First-principles data

1. rhombohedral indium aluminum selenide (InAlSe3) in R32: DFT-PBE volume 23.8 Å³ per atom
2. WSSe, sheet, +1% biaxial strain in its plane: DFT-PBE (remark: doubtful) electron affinity 4.28 eV
3. HfZrO4 in P-4m2: vdW-DF-C09 (remark: doubtful) hole mass (harmonic mean over directions) 1.186 m_e
4. wurtzite BeTe: HSEsol calculated band gap 2.88 eV [observed: BeTe (zinc blende, F-43m): band gap 2.8 eV (300 K, indirect, optical reflection)]
5. ZnGa2Se4 in I-4, on the lattice of CdGa2Se4: DFT (r2SCAN) mean electron effective mass 0.16 electron masses
6. cubic sodium arsenide (Na3As) in Fm-3m, ε_[110] = -0.5%, uniaxial: HSE06@PBE calculated band gap 0.85 eV
7. trigonal ZrSi5C5Sn in P3m1: DFT-PBEsol density 4.364 g/cm³, mean distance to the nearest neighbour 1.970 Å, lattice constant a 3.159 Å, lattice constant c 18.08 Å, mean distance from the Zr site to its 4 nearest neighbours 2.791 Å
8. WMoO6, sheet, -1.5% biaxial strain in its plane: LAK (remark: doubtful) ionization potential 8.13 eV
9. rhombohedral W-Ru compound WRu11 in R32: DFT-PBE density 12.88 g/cm³, mean distance to the nearest neighbour 2.650 Å, lattice constant a 4.729 Å, lattice constant c 25.88 Å, mean distance from the W site to its 12 nearest neighbours 2.705 Å
10. orthorhombic Ru5CoSi2Ge in Amm2: PET-OMat-S (machine-learned potential) lowest optical phonon at the zone centre (negative if imaginary) 89.72 cm⁻¹
11. rhombohedral lead zirconium tin oxide (Pb2ZrSnO6) in R3m: DFT-PBEsol lattice constant a 5.819 Å, lattice constant c 14.48 Å, density 8.452 g/cm³, mean distance to the nearest neighbour 2.119 Å
12. trigonal Cu3Se2Te in P3m1, biaxially strained by +1% in the (0001) plane: DFT-PBEsol density of states within about 0.4 eV of the Fermi level 0.348 states/eV per atom, energy relative to the unstrained cell 1.148 meV/atom
13. Lu in P63/mmc: PET-OMat-S (machine-learned potential) (remark: without LO-TO splitting) highest zone-center phonon frequency 114 cm⁻¹
14. orthorhombic yttrium scandium aluminum nitride (YSc2AlN4) in Fmmm: PET-OMat-S (machine-learned potential) bulk modulus 186 GPa
15. cubic aluminum gallium arsenide (Al3GaAs4) in P-43m, biaxially strained by +4.5% in the (111) plane: DFT (r2SCAN) mean electron effective mass 0.15 electron masses
16. trigonal MgCo6Si4Ge2 in P3m1, biaxially strained by -2% in the (0001) plane: optB86b-vdW density of states within about 0.4 eV of the Fermi level 0.512 states/eV per atom
17. hexagonal lanthanum titanium oxide (La3TiO6) in P-62m: WC volume 20.1 Å³ per atom
18. PtNiTe2 in R3m, +1.6% biaxial strain in the (0001) plane, other dimensions held: DFT-PBEsol density of states within about 0.2 eV of the Fermi level 0.518 states/eV per atom, mean Fermi velocity 6.647 10⁵ m/s, energy relative to the unstrained cell 6.483 meV/atom, mean in-plane stress, positive in tension 3.139 GPa
19. rhombohedral tin vanadium nitride (SnVN2) in R-3m, in the PbVN2 lattice: DFT-PBEsol mean Fermi velocity 4.965 10⁵ m/s
20. cubic ruthenium lead tantalum oxide (RuPb2TaO6) in Fm-3m: SevenNet-l3i5 (machine-learned potential) volume 13.2 Å³ per atom
21. monoclinic yttrium scandium gallium nitride (YScGaN3) in Cm, +4.5% biaxial (001) strain at constant perpendicular cell length: PET-MAD-S 1.6+D3(BJ) (machine-learned potential) energy relative to the unstrained cell 55.70 meV/atom, mean in-plane stress, positive in tension 13.92 GPa
22. niobium molybdenum telluride (NbMoTe4), nanosheet: DFT-PBE work function 4.96 eV
23. trigonal lead beryllium sulfide (PbBeS2) in P3m1: r²SCAN+rVV10 mean electron effective mass 0.50 electron masses
24. rhombohedral Ga2TeS in R-3m: DFT (r2SCAN) (remark: doubtful: it includes the strain energy of another functional's geometry) formation energy -0.26 eV per atom